When a neutral yttrium monovacancy in YScCu (No. 157) (pure-element reservoirs, 27-atom supercell) is calculated with BEEF-vdW (remark: doubtful: it includes the strain energy of another functional's geometry), the formation energy is 2.63 eV.
We ran MACE-MPA-0 (machine-learned potential) on oxygen incorporated on the nitrogen sublattice in Ca₂RhPdN (No. 123) (1 out of 6) and found that its substitution energy is -2.42 eV.
When the (100) surface of Pd₃Au₃Cu₂ (No. 71) (film thickness 7.8 Å) is calculated with DFT-r2SCAN, the mean distance to the nearest neighbour is 2.629 Å, the distance between the film's outermost nuclei is 5.956 Å and the shortest distance between two atoms is 2.556 Å.
We ran DFT-PBEsol on Cd₅Zn₂STe₆ (No. 1) and found that its calculated widest gap near the Fermi level is 0.659 eV and its calculated gap between filled and empty levels is 0.659 eV.
We ran PET-MAD-S 1.6 (machine-learned potential) on ordered Fr₂Sb₀.₅As₂.₅ (No. 8) and found that its volume is 45.6 Å³ per atom.
When the (100) surface of CsK₂Au₂ (No. 36) (film thickness 5.1 Å) is calculated with DFT-r2SCAN, the work function is 1.74 eV.
When the (100) surface of Bi₂O₂Se (No. 15) (film thickness 8.3 Å) is calculated with DFT-HSE06, the electron affinity is 2.48 eV.
We ran DFT-r2SCAN on the (100) surface of YbCeSe₃ (No. 63) (film thickness 8.0 Å) (remark: 4f levels left out) and found that its electron affinity is 5.07 eV.
We ran DFT-PBEsol on the (100) surface of Pt2PdNi6 (P42/mnm) (7.7 Å film) and found that its mean distance to the nearest neighbour is 2.426 Å, its distance between the film's outermost nuclei is 6.363 Å and its shortest distance between two atoms is 2.320 Å.
When ruthenium incorporated on the tantalum sublattice (site 4 of 4) in BaTa₆O₁₆ (No. 38) (doped with 16.7% ruthenium) is calculated with DFT-r2SCAN (remark: doubtful: the moment doesn't fit the electron count, so bands are partly filled on this k-mesh), the net spin moment of the cell is 1.4 μB and the largest spin moment on one atom is 0.774 μB.
When the (100) surface of HfNbSn (I4/mmm) (4.0 Å film) is calculated with SevenNet-0 (machine-learned potential), the surface energy is 1.63 J/m².
We ran HLE17 on a neutral boron monovacancy in BSiPN₄ (No. 146) (supercell of 56 atoms) and found that its net spin moment of the cell is 2.991 μB and its largest spin moment on one atom is 0.580 μB.
We ran PET-OMAD-S (machine-learned potential) on the (010) surface of Sr₂HfTe₄ (No. 55) (film thickness 6.6 Å) and found that its surface energy is 0.49 J/m².
We ran SCAN on the (112̄0) surface of Li₄SrAs₂ (No. 166) (film thickness 10.9 Å) and found that its ionization energy is 4.04 eV.
When the (001) surface of scheelite LuNbO₄ (No. 88) (film thickness 5.4 Å) is calculated with DFT-HSE06, the ionization energy is 8.43 eV.
When neutral interstitial cesium in Cs₂BiCl₅ (No. 107) (supercell of 32 atoms) is calculated with DFT-HSE06, the largest shift of a host atom is 0.319 Å.
We ran DFT-HSE06 on a neutral palladium monovacancy (8-fold site) in Pd₈AuSn₆ (No. 148) (supercell of 30 atoms) and found that its density of states within about 0.4 eV of the Fermi level is 0.335 states/eV per atom.
When Sn₄PtS₈Se₂ (No. 8) is calculated with r²SCAN+D3(BJ)-ATM (remark: doubtful), the electron effective mass is 0.87 electron masses.
We ran DFT (LDA) on SrY2F8 (C2/m) and found that its hole mass (harmonic mean over directions) is 3.800 m_e.
We ran PET-OMat-S (machine-learned potential) on Zr₄Co₅RhNi₆ (No. 69) and found that its bulk modulus is 165 GPa.
When the (101) surface of Ca₄PtAu (No. 123) (film thickness 8.1 Å) is calculated with mBEEF, the density of states within about 0.2 eV of the Fermi level is 0.451 states/eV per atom.
When FeNi₄Zn₃ (No. 123) is calculated with WC, the density of states within about 0.4 eV of the Fermi level is 0.541 states/eV per atom, the spin polarisation near the Fermi level is -27.19 % and the largest spin moment on one atom is 2.794 μB.
We ran DFT-HSE06 on ordered In₀.₇₅Ga₀.₂₅Sb (No. 5) and found that its density of states within about 0.4 eV of the Fermi level is 0.367 states/eV per atom.
When a two-dimensional crystal of CuAsF₅ (No. 15) (2 ML) is calculated with rVV10 (remark: not the ground state), the cleavage energy is 0.45 J/m².
We ran DFT-r2SCAN on the (101̄0) surface of AgAl₅ (No. 164) (film thickness 7.4 Å) and found that its surface energy is 0.93 J/m².
We ran DFT-HSE06 on Zn₅In₂TeSe₇ (No. 8) and found that its calculated band gap is 1.45 eV.
We ran HISS on Ir3PtGa4 (P4/mmm) and found that its calculated band gap is 0.00 eV.
When a neutral Sr vacancy in SrYAl4 (F-43m) (24-atom cell) is calculated with MS1, the density of states within about 0.4 eV of the Fermi level is 0.488 states/eV per atom.
When Sr₄Cd₂BiSb₃ (No. 8) is calculated with DFT-PBEsol, the electron effective mass is 0.07 electron masses.
We ran TM on neutral interstitial boron in SrZnB₂O₅ (No. 5) (pure-element reservoirs, 27-atom supercell) (remark: doubtful: it includes the strain energy of another functional's geometry) and found that its formation energy is 3.17 eV.
We ran DFT-r2SCAN on arsenic incorporated on the tellurium sublattice (site 1 of 2) in ordered CdSe₀.₆Te₀.₄ (No. 8) (1 out of 6) (remark: doubtful: the moment doesn't fit the electron count, so bands are partly filled on this k-mesh) and found that its net spin moment of the cell is 0.555 μB and its largest spin moment on one atom is 0.100 μB.
We ran DFT-HSE06 on the (001) surface of Ta₂Al (No. 141) (film thickness 6.5 Å) and found that its density of states within about 0.2 eV of the Fermi level is 0.553 states/eV per atom.